First-principles data

Compound, Symmetry, System, Theory, Remark, Result, measured
double perovskite Ba2MoNiO6(110) slab, -, -, r2SCAN+U, -, ionization potential 5.70 eV, -
Al4C2SSe, I-4, -, r2SCANh, -, theoretical E_g 2.41 eV, -
Ir2SrZn9, I41/amd, -, DFT (r2SCAN), -, enthalpy of formation -0.30 eV atom⁻¹, -
Bi3O2S3, I4/mmm, interstitial C, "r2SCAN+rVV10, against HSE06's band edges", -, distance of the deepest charge transition level from the closer band edge 0.40 eV, -
Nb12O29, C2/m, -, DFT (r2SCAN), -, shear elastic modulus 63 GPa; Young's modulus of elasticity 168 GPa, -
Sb4Se3Te3, Cm, -, optB86b-vdW, -, mass per unit volume 6.15 g/cm^3; energy above the convex hull of competing phases 1 meV per atom, -
CaLa2Te4, I-42d, -, DFT (r2SCAN), -, net magnetic moment μ 0.00 μB per atom, -
B2Ni5(11-3) slab, C2/c, nonmagnetic calculation, RPBE, -, work function φ 4.80 eV, -
1T-CrSe2, -, -, r2SCAN+U+rVV10, -, max. atomic moment 2.83 μB; saturation magnetic polarisation J_s 0.46 T; abs((N_↑ − N_↓)/(N_↑ + N_↓)) at E_F 37 %; min(E_non-FM) − E_FM 16 meV per magnetic atom, -
In2O2(TeO3), P21/c, (11-1) surface, DFT (r2SCAN), -, surface energy 0.74 J/m², -
Pt4Ge, Cmmm, -, DFT (r2SCAN), -, mass per unit volume 17.60 g/cm^3; energy above the convex hull of competing phases 17 meV per atom; cohesion energy 5.56 eV atom⁻¹; N(E_F) 0.47 per eV per atom, -
C2HfNb2, Immm, -, DFT (r2SCAN), -, bulk modulus B 214 GPa, -
Sc4Ru3Ga, R-3m, -, DFT (r2SCAN), -, surface energy of the most stable facet and termination 1.35 J/m², -
InMg2N4Sb, Pmn21, Si_i, DFT (r2SCAN), -, partial atomic volume of a single added Si atom 19.5 Å3; change in the cell's net magnetic moment due to a single silicon interstitial 0.00 μB, -
SSc2Te, R3m, -, DFT (r2SCAN), -, mass per unit volume 4.91 g/cm^3; energy above the convex hull of competing phases 41 meV per atom; cohesion energy 5.04 eV atom⁻¹; N(E_F) 0.12 per eV per atom, -
Al2WZn(112) slab, I4/mmm, slab: large, DFT (r2SCAN), -, N adsorption energy (r2SCAN) -1.65 eV, -
CTi16, P-3m1, nonmagnetic calculation, DFT (r2SCAN), -, theoretical E_g 0.00 eV, -
Sc16MnAl47, I4/mmm, no spin, DFT (r2SCAN), -, mass per unit volume 3.12 g/cm^3; cohesion energy 4.15 eV atom⁻¹; N(E_F) 0.362 per eV per atom, -
BH6N, Cmc21, -, r2SCAN+rVV10, -, bulk modulus B 13 GPa, -
GeNdPd2(101) slab, Pnma, -, DFT (r2SCAN), -, r2SCAN energy change on adsorption of H2S without dissociation -0.75 eV, -
HfZr2N4, Pnma, -, DFT (r2SCAN), -, mass per unit volume 8.44 g/cm^3; energy above the convex hull of competing phases 98 meV per atom; cohesion energy 7.00 eV atom⁻¹, -
AlSb3Sr3, Cmce, -, G0W0 with spin-orbit coupling, -, theoretical E_g 1.18 eV, band gap 0.7 eV
MgPd5Si, P4/mmm, -, DFT (r2SCAN), -, shear elastic modulus 53 GPa; Young's modulus of elasticity 143 GPa, -
BaHgS2, Pmc21, -, r2SCAN+rVV10, -, net magnetic moment μ 0.00 μB per atom, -
LaNb8O14, Pbam, -, hybrid DFT (HSE06), -, theoretical E_g 0.00 eV, -
tetragonal FOY, -, -, r2SCAN+rVV10, -, net magnetic moment μ 0.00 μB per atom, -
ScFeSi, Pnma, -, DFT-PBEsol, -, weighted surface energy of the Wulff shape 1.926 J/m²; relative area of the most exposed facet family in the Wulff construction 40 %; flatness of the Wulff polyhedron 1.03; equilibrium crystal shape (ECS) elongation 1.25; equilibrium crystal shape (ECS) sphericity Ψ 0.92; E_f of a 5 nm nanoparticle -0.526 eV atom⁻¹, -
CaZn4O5, P3m1, -, DFT (r2SCAN), or more, maximum eigenvalue of the hole effective-mass tensor 50 m_e, -
NThY2(010) slab, Immm, -, r2SCAN+rVV10, -, surface energy 1.14 J/m², -
InGaTe, P21/m, -, r2SCAN+rVV10, -, atomic volume 28.5 Å³ per atom, -
double perovskite Ba2O6SbY, -, -, DFT (r2SCAN), -, bulk modulus B 144 GPa, -
Ge7O32RuZr8, C2, -, DFT (r2SCAN), -, enthalpy of formation -2.73 eV atom⁻¹, -